Computed values

crystal & symmetry & functional & modulus of rigidity [GPa] & Young's modulus [GPa] \\
\hline
HfRhSn & P-62c & r²SCAN & 72 & 188 \\
cubic Sc$_{3}$ZnN & Pm$\bar{3}$m, cubic & r²SCAN & 92 & 217 \\
orthorhombic CaIr$_{2}$Al$_{10}$ & Cmcm, orthorhombic & r²SCAN & 83 & 203 \\
tetragonal ScNbGe & P4/nmm, tetragonal & r²SCAN & 44 & 117 \\
monoclinic NiGaW$_{2}$O$_{8}$ & Pc, monoclinic & r2SCAN+U & 87 & 228 \\
ScAg2 & I4/mmm & r²SCAN & 40 & 106 \\
monoclinic ScV$_{2}$O$_{6}$ & Cm, monoclinic & r2SCAN+U & 36 & 100 \\
Mn4Fe2Ga3 & P-3m1 & r²SCAN & 43 & 113 \\